Calculated properties

With DFT (r2SCAN), we obtain for Pd5Ni (R32) a density of states within about 0.4 eV of the Fermi level of 1.248 states/eV per atom, a spin polarisation near the Fermi level of -47.08 % and a largest spin moment on one atom of 1.194 μB.
With DFT (r2SCAN), we obtain for mercury substituting for aluminum (Hg_{Al}) in α2-Ti3Al (1-in-12 replacement) a substitution energy of 1.09 eV.
With DFT (r2SCAN), we obtain for Sc2NbB6 (P6/mmm, No. 191) a lattice constant a of 5.398 Å and a lattice constant c of 3.440 Å.
With PET-MAD-S 1.6 (machine-learned potential), we obtain for Cs substituting for Fr in FrNa2Cu3P2 (R-3m) (1 in 4) a substitution energy of -0.02 eV.
With DFT (PBEsol), we obtain for lithium substituting for tantalum (Li_{Ta}) in TaSi2 (P3_212, No. 153) (1-in-9 replacement) a substitution energy of 2.25 eV.
With DFT (r2SCAN), we obtain for a neutral As-on-Pd antisite (12-fold site) in Pd7InSb2As2 (C2/m) (48-atom cell, from the pure elements) a formation energy of 1.61 eV.
Calculations on the (10-10) face of Ti6GeSi2 (P-62m, No. 189) (film thickness 5.9 Å) with DFT (r2SCAN) yield a mean distance to the nearest neighbour of 2.589 Å, a distance between the film's outermost nuclei of 4.392 Å and a shortest distance between two atoms of 2.564 Å.
Calculations on a neutral Zn-on-Zr antisite (next to 3 Sc, 12 Zn and 1 Zr) in ScZr3Zn8 (P3m1) (36-atom cell) with DFT (PBEsol) yield a density of states within about 0.4 eV of the Fermi level of 0.801 states/eV per atom.
Calculations on the (100) face of ordered TlBr0.8I0.2 (C2/m, No. 12) (film thickness 13.5 Å) with hybrid DFT (HSE06) yield a mean distance to the nearest neighbour of 3.186 Å, a distance between the film's outermost nuclei of 12.20 Å and a shortest distance between two atoms of 3.061 Å.
With HISS, we obtain for the (0001) face of MnFe2Ni2 (R-3m, No. 166) (film thickness 12.0 Å) a calculated band gap of 0.00 eV.
Calculations on the (010) face of Ag2ZnIn2S5 (Cm, No. 8) (film thickness 7.9 Å) with PBEsol+D3 yield an ionization potential of 5.58 eV.
Calculations on Mo2Co3Pt4 (C2/m, No. 12) with DFT (LDA) yield a net magnetic moment of 0.27 μB per atom.
With DFT (LDA), we obtain for the (010) face of PtAg3 (C2/m, No. 12) (film thickness 8.5 Å) a calculated band gap of 0.00 eV.
Calculations on Ti3NiS6 (P-31c, No. 163) with optPBE-vdW yield a density of states within about 0.4 eV of the Fermi level of 0.480 states/eV per atom.
Calculations on a neutral palladium-on-zinc antisite (Pd_{Zn}) in ScPdAuZn (F-43m, No. 216) (supercell of 32 atoms) with r²SCAN+SOC yield a density of states within about 0.4 eV of the Fermi level of 0.461 states/eV per atom.
Calculations on the (100) face of ZnAlNO (Pca2_1, No. 29) (film thickness 13.7 Å) with LDA+U yield an electron affinity of 4.06 eV.
Calculations on sulfur substituting for phosphorus (S_{P}) (next to 1 Al and 3 Ga) in Ga2Al3N3P2 (R3m, No. 160) (1-in-8 replacement) with DFT (LDA) (remark: doubtful: it includes the strain energy of another functional's geometry) yield a substitution energy of -1.05 eV.
With HSE06+D3, we obtain for a sheet of InRhBr6 (C2) (1 layer) an electron affinity of 4.27 eV.
Calculations on lithium substituting for nickel (Li_{Ni}) in Ca2NiAgC (P4/mmm, No. 123) (25% Li substitution) with DFT (r2SCAN) yield a density of states within about 0.4 eV of the Fermi level of 0.387 states/eV per atom.
Calculations on Ba2YS3 (P-3m1, No. 164) with DFT (PBEsol) yield a volume of 26.9 Å³ per atom.
With N12, we obtain for Fe3C (P6322) a density of states within about 0.4 eV of the Fermi level of 0.880 states/eV per atom, a spin polarisation near the Fermi level of -34.63 % and a largest spin moment on one atom of 1.934 μB.
Calculations on manganese substituting for rhodium (Mn_{Rh}) in KRhTe2 (R-3m, No. 166) (1-in-7 replacement) with DFT (r2SCAN) yield a substitution energy of 0.11 eV.
With DFT (r2SCAN), we obtain for vanadium substituting for molybdenum in MoNi5 (F-43m, No. 216) (25% V substitution) a lattice constant a of 6.459 Å, a mean distance from the doped site to its 16 nearest neighbours of 2.704 Å and a change in volume per atom of -0.526 %.
Calculations on the (100) face of SrNiGe2 (Cmmm, No. 65) (film thickness 4.1 Å) with WC (remark: doubtful: it includes the strain energy of another functional's geometry) yield a surface energy of 1.07 J/m².